Calculated properties

We ran DFT-r2SCAN on orthorhombic Y-Cd-Al-Ga compound Y$_{4}$Cd$_{4}$AlGa$_{3}$ in Imm2, #44 and found that its mean Ga–neighbor distance (3 nearest neighbors) is 2.673 Å.